Computed values

When monoclinic InVMnB2 (C2/m, #12) is calculated with DFT-PBE (remark: doubtful), the formation energy is -0.25 eV per atom.

When normal spinel magnesium aluminate is calculated with MS2 (remark: doubtful: it includes the strain energy of another functional's geometry), the formation energy is -3.04 eV per atom. Experimentally, it has a formation enthalpy of -2300.3 kJ/mol, or -3.4059 eV/atom (spinel, 298 K).

We ran DFT-r2SCAN on PdNiSi2 (Pmc21) and found that its formation energy is -0.48 eV per atom.

We ran DFT-PBE on orthorhombic PdSeS (Pca21, #29) (remark: doubtful: it includes the strain energy of another functional's geometry) and found that its formation energy is -0.21 eV per atom.

When rhombohedral Ga2NAs (R3m, #160) is calculated with DFT-PBE, the formation energy is 0.13 eV per atom.

When orthorhombic CdMgTeSe (I212121, #24) is calculated with RPBE (remark: doubtful: it includes the strain energy of another functional's geometry), the formation energy is -0.78 eV per atom.

When orthorhombic ordered LaMg3.5Cd0.5 (C222, #21) is calculated with PET-MAD-S 1.6 (machine-learned potential) (remark: doubtful: it relaxed to a cell whose proportions differ from the given one's by over 8%), the formation energy is -0.04 eV per atom.

We ran PBEsol+D3 on Li2Al2Si3GeO12 (P1) (remark: doubtful: it includes the strain energy of another functional's geometry) and found that its formation energy is -2.68 eV per atom.

We ran SCAN on orthorhombic AlScGa2P4 (I212121, #24) (remark: doubtful: it includes the strain energy of another functional's geometry) and found that its formation energy is -0.66 eV per atom.

We ran DFT (LDA) on ScNaSi2O6 pyroxene (remark: doubtful: it includes the strain energy of another functional's geometry) and found that its formation energy is -3.20 eV per atom.

When orthorhombic NiPtSi2 (Pmn21, #31) is calculated with PET-OMat-S (machine-learned potential), the formation energy is -0.55 eV per atom.

We ran MACE-MPA-0 (machine-learned potential) on monoclinic TaLu2AsO8 (Cm, #8) and found that its formation energy is -2.85 eV per atom.

When InGaAl2O6 (Cm) is calculated with MACE-MPA-0 (machine-learned potential), the formation energy is -2.38 eV per atom.

When monoclinic ordered W0.5Mo0.5O3 (Pm, #6) is calculated with DFT-PBE (remark: doubtful: it includes the strain energy of another functional's geometry), the formation energy is -1.99 eV per atom.

When trigonal PbSr2Cs3Cl9 (P-3m1, #164) is calculated with PET-OMAD-S (machine-learned potential), the formation energy is -2.06 eV per atom.

When monoclinic ReMo2S5Se (Cm, #8) is calculated with MACE-MPA-0 (machine-learned potential) (remark: doubtful: it includes the strain energy of another functional's geometry), the formation energy is -0.63 eV per atom.